With OFR2, we obtain for rhombohedral CaGa2P2O7 (R32) an electron effective mass of 1.02 m_e.